When Fe1 Sc2 Si2 (C2/m, monoclinic) (spin-restricted) is calculated with r²SCAN, the E_form is -0.70 eV atom⁻¹.